crystal & space group & system & theory & remark & result \\
\hline
Th segregated to a substitutional site at the Σ5 (210)[001] STGB in fcc Ir & - & 1 Th atom per 0.17 nm² of GB, loaded normal to the GB at 0 K, lateral dimensions fixed, 30-site bicrystal, minimum width 3.9 Å, GB spacing 13 Å, strain relative to the clean bicrystal length, tension positive & r²SCAN & not fully relaxed & normal stress σn (ε = 24%) 15.5 GPa \\
N₂H₄* on Ru(10-15) at an EtCp precoverage of 1.8 nm⁻² & - & supercell area of 1.69 nm² & r2SCAN+rVV10//rev-vdW-DF2 & the same calculation in rev-vdW-DF2 missed its lab check on clean surfaces; the clean surface's cell may differ in width & change in adsorbate binding energy from the clean surface (positive = weakened, negative = strengthened) 0.67 eV \\
α-cristobalite SiO2(101) with 4.9 single silanols per nm² & - & band of the rock of CH3 bonded to N (mixed with the antisymmetric N-C stretch of CH3 bonded to N; the 3rd highest in wavenumber of 3 such; 6 modes per cell) at the reacting site after the step O-H* + HfCp(NMe2)3 → O-Hf(NMe2)3* + CpH, 1.6 nm² cell & r2SCAN+rVV10 & such values missed their lab check in r2SCAN+rVV10; the product may have lower forms & min. harmonic freq. in the band 1058 cm^-1; harmonic vibrational frequency of the band's highest mode 1102 cm^-1; harmonic IR band position for out-of-plane polarization 1086 cm^-1; harmonic vibrational wavenumber for polarisation in the surface plane 1065 cm^-1 \\
non-crystalline In-Ga oxide of metal composition In:Ga = 1:5 & - & O atom (bonded to 1 In and 3 Ga; 3.65 Å from the defect) at interstitial H (charge -1; as a hydroxyl; nearest metals Ga at 2.6 Å, In at 2.7 Å, Ga at 2.8 Å, Ga at 2.9 Å and Ga at 3.2 Å) & HSE06 on r2SCAN geometries & such values missed their lab check; a learned potential made the glass; metals trap two of the electrons, and in HSE06 such forms are almost never as stable as charge +1; includes a lasting rearrangement of the glass & oxygen-17 quadrupolar coupling C_Q 0.99 MHz \\
reaction Rh(hfac)(CO)2* → Rh(hfac)(CO)* + CO* on Rh(211) precovered with 5.6 NH per nm² & - & 1.78 nm² cell, hfac: hexafluoroacetylacetonate & rev-vdW-DF2 & this method missed its lab check on clean surfaces' barriers; it binds differently on the clean surface & change in apparent activation energy relative to the clean surface, both measured from the gas phase 1.28 eV \\
pristine wurtzite ZnO(10-10) & - & surface Zn atom (bonded to 3 O, and to S of the adsorbate; 0.1 Å above the adsorbate-free surface's top heavy atom; Zn-O 1.96 to 2.09 Å, Zn-adsorbate S 2.34 Å) beside reacted H2S (split into SH (on Zn) and H (on O)), coverage 0.75 × 10¹⁴ cm⁻² & PBEsol ΔSCF on r2SCAN+rVV10 geometries & its lab check passed, but had no case like this; other products may be lower & zinc 2p3/2 core-electron binding energy shift (ΔCEBE) from the same level in the substrate 0.79 eV \\
wurtzite GaN & P63mc & Au on Ga's site, charge -2, no free-carrier scattering, 1e20 defects/cm³, averaged over directions & r2SCAN + T-matrix and Boltzmann transport & this method missed its lab check on dopants that give free carriers; the defect's scattering is probably a little low & κph at 300 K for a 20 nm phonon-boundary scattering length 14.9 W/m-K; κph at 300 K for a 100 nm phonon-boundary scattering length 30.2 W/m-K; κph at 300 K for a 1000 nm phonon-boundary scattering length 47.2 W/m-K \\
SiHI₃ on the Mo/Si-terminated (110) surface of tetragonal MoSi₂ & - & - & detailed balance with unit sticking on rev-vdW-DF2 & this method missed its lab check on binding energies; some starts fell apart, so it may be short-lived & log10(k_des/s⁻¹) at 200 °C -14.5; log10(k_des/s⁻¹) at 300 °C -9.0; log10(k_des/s⁻¹) at 400 °C -5.1 \\
amorphous Hf0.5Zr0.5O2 on amorphous SiO2 & - & Zr atom (bonded to 5 O at 2.01 to 2.33 Å and 1 Hf at 3.63 Å; 1.9 Å from the defect's centre; 3.7 Å into the amorphous Hf0.5Zr0.5O2 from the interface) at an O vacancy (charge 0; 2.7 Å into the amorphous Hf0.5Zr0.5O2 from the interface) in a stack & HSE & one small model of the interface & IAO partial charge on Zr in the ground state 1.32 e \\
amorphous In-Ga-Zn-O (In:Ga:Zn = 2:1:3) & - & Zn atom (bonded to 4 O at 1.95 to 2.04 Å), non-defective cell, melt-quench realization 6 & LAK on r2SCAN geometries & such values missed their lab check; a learned potential made the glass & ⁶⁷Zn quadrupole coupling constant (C_Q) 20.3 MHz \\
rock-salt MgO & - & Pd(Mg) center, 1×10^20 uncharged defects per cm³, each with 2 unpaired electrons & HSE06 (partly with r2SCAN force constants) + T-matrix and Boltzmann transport & the same calculation in r2SCAN missed its lab check; leaves out scattering by the defect's spin or reorientation & average rate of phonon scattering by defects at 2 THz 1.4 ns⁻¹; average rate of phonon scattering by defects at 3 THz 10 ns⁻¹; average rate of phonon scattering by defects at 4 THz 78 ns⁻¹; average rate of phonon scattering by defects at 6 THz 130 ns⁻¹; average rate of phonon scattering by defects at 8 THz 46 ns⁻¹; average rate of phonon scattering by defects at 12 THz 100 ns⁻¹ \\
ordered Hf₀.₅Zr₀.₅O₂ & Pc, monoclinic & F(O)-Sc(Hf) pair, ordered alloy, ground-state structure in each charge state & HSE & not checked against measurements & hydrostatic strain-induced shift in formation energy for charge state q = 0 at ΔV/V = -1.5% 6 meV; hydrostatic strain-induced shift in formation energy for charge state q = 0 at ΔV/V = +1.5% -10 meV; change in defect formation energy at -2% biaxial strain in the (001) plane for charge state 0 -32 meV; change in defect formation energy at +2% biaxial strain in the (001) plane for charge state 0 -2 meV; ΔEf (q = 0) at -1% strain under uniaxial stress along [100] -4 meV; ΔEf (q = 0) at +1% strain under uniaxial stress along [100] 1 meV \\
RuSi & Pm-3m & free-standing 3.06 nm thick (100) film, 21 atomic layers, both faces Si-terminated, 300 K, current along [010] & r²SCAN & not checked against measurements & ballistic conductance per unit width at E − EF = -0.2 eV 20.6 G₀/nm; ballistic conductance per unit width at E − EF = -0.1 eV 20.2 G₀/nm; ballistic conductance per unit width at E − EF = +0.1 eV 17.9 G₀/nm; ballistic conductance per unit width at E − EF = +0.2 eV 17.2 G₀/nm \\
m-HfO₂ & - & C(O)-W(Hf) pair, charge 0, on the O site with 3 Hf at 2.04 to 2.14 Å, atom: W with 1 C at 1.77 Å and 6 O at 2.02 to 2.47 Å, part of the defect & r²SCAN & - & W Bader charge q (ground state) 2.40 e \\
beta-Si₃N₄ & - & vanadium substituting for Si, net charge +1 e & HSE & - & V-N bond length (3 nearest N atoms) 1.79 angstrom; stretching force constant between vanadium and each of its 3 nearest nitrogen atoms 20.6 eV/Å²; 4th shortest V–N interatomic distance 1.80 angstrom; V–N stretching force constant for the 4th nearest N atom 19.0 eV/Å² \\
SiH₃ adsorbed on Si-terminated CoSi₂(111) with 2.7 Cp groups per nm² adsorbed beforehand & - & supercell area of 1.49 nm² & rev-vdW-DF2 & the search may have missed a lower arrangement of the layer & q_Bader(ads) -0.05 e; adsorbate-induced work function change 0.34 eV; highest harmonic vibrational frequency of the adsorbate 2080 cm^-1 \\
the aqueous cleavage of the Si-Si bond of SiH-Si at a corner of a ten-atom cage cut from silicon and capped with H, as on a (111) face (a cluster model of silicon) by HF with H3O⁺ & - & 3 further explicit waters, etchant at 1 mol/L, its parts already together, direct path with no adduct & LC-ωPBE-D3(BJ)/SMD//B3LYP-D4 & this method missed its lab check & complexation free energy at 25 °C (reactant complex minus separated reactants) 28.9 kJ mol⁻¹; transition-state free energy relative to infinitely separated reactants at 25 °C (Si–F bond forms as Si–Si bond breaks, with 3 H transfers) 173.0 kJ mol⁻¹; Gibbs energy ΔG of the post-reactive complex relative to the reactants at infinite separation (25 °C) -13.5 kJ mol⁻¹ \\
BN & F-43m & interstitial Mg at the perfect screw dislocation, Burgers vector 1/2⟨110⟩, line along ⟨110⟩, lowest core structure found, one defect per 10.2 Å of line & r²SCAN & this method missed its lab check in Si & segregation energy from the bulk (charge state +2) to the dislocation core (charge state 0), Fermi level at mid-gap, sign chosen so that positive means attraction 7.88 eV; dislocation binding energy of the defect with charge +2, positive if attractive 5.72 eV; dislocation binding energy of the defect with charge +1, positive if attractive 7.63 eV; dislocation binding energy of the defect with charge 0, positive if attractive 7.64 eV; dislocation binding energy of the defect with charge -2, positive if attractive 9.51 eV \\
InAl3As4 & P-43m & O on As's site, an ordered alloy & DD-RSH-CAM & - & dNN(O–Al) at q = +1 1.83 angstrom; off-centre displacement of the O atom at charge +1 0.64 angstrom; dNN(O–Al) at q = -1 1.75 angstrom; off-centre displacement of the O atom at charge -1 1.06 angstrom \\
amorphous In₂O₃ (a-In₂O₃) & - & O atom (bonded to 4 In; 2.70 Å from the defect) at interstitial H (charge +1; as a hydroxyl; nearest metals In at 2.6 Å, In at 2.6 Å, In at 2.6 Å, In at 2.7 Å and In at 2.8 Å) & HSE06 on r2SCAN geometries & such values missed their lab check; a learned potential made the glass & oxygen-17 quadrupolar coupling C_Q 1.94 MHz \\
monoclinic Ga₂O₃ & - & S(O)-V(Ga) pair, CN(Ga site) = 4 O at 1.84 Å on average, CN(O site) = 3 Ga at 1.91 Å on average, total moment 0 μ_B in the -1 charge state and 1 μ_B in the -2 charge state, using the metastable structure of the -1 charge state & HISS & the same atoms are lower as another defect; one charge is never the lowest (negative U); this method missed its lab check & (-/2-) thermodynamic transition level above the valence band edge 3.30 eV; (-/2-) thermodynamic transition level below the conduction band edge 2.09 eV \\
germanium (100) surface, initially bare with p(2×2) buckled dimers, with 3.1 × 10¹⁴ S atoms/cm² adsorbed & - & reaction 1/2 S2(g) → S(surface), 1.28 nm² supercell & rev-vdW-DF2//r2SCAN+rVV10 & r2SCAN+rVV10 missed its lab check on metals; a rebuilt layer, which a real surface needn't reach & coverage-averaged reaction energy, 0 → this coverage -1.65 eV; mean reaction energy between 1.6 nm⁻² and this coverage -1.57 eV \\
C-doped InN (P63mc, 6.25% of In sites substituted, 2.0×10²¹ cm⁻³) & - & periodic charge-neutral dopants, lattice of the undoped crystal from r2SCAN, site point group m, no spin-orbit coupling & r²SCAN & not checked against measurements; the host is distorted throughout the cell & EF − EC (undoped host with the same number of electrons in jellium) 2.067 eV \\
ordinary C–C bond carrying an added Cl atom near the interface of SiO₂ on the polar surfaces of 4H-SiC (model 4) & - & 1.1 Å from the SiO₂/4H-SiC(0001) Si-face interface (interface 1), on the 4H-SiC side & r²SCAN & one site in one model; the passivant doesn't stay bonded at the defect; its depth differs with its charge; not checked against measurements & energy gain on capture of a free Cl atom (positive if bound) without change of the charge state -1 3.14 eV; energy released on binding a free Cl atom with the Fermi level in the middle of the 4H-SiC band gap 0.70 eV; Cl binding energy Eb (free-atom reference, positive if bound, EF at the 4H-SiC CBM) 2.00 eV \\